DFT results

USm$_{2}$S$_{5}$ [Pnma]
functional: DFT (r2SCAN)
average QTAIM atomic volume of Sm: 17.5 Å³
average QTAIM atomic volume of U: 18.6 Å³
average QTAIM atomic volume of S: 25.0 Å³

Zn$_{3}$ReZr$_{4}$ [P4/mmm]
functional: DFT (r2SCAN)
average QTAIM atomic volume of Zr: 15.7 Å³
average QTAIM atomic volume of Re: 24.3 Å³
average QTAIM atomic volume of Zn: 19.9 Å³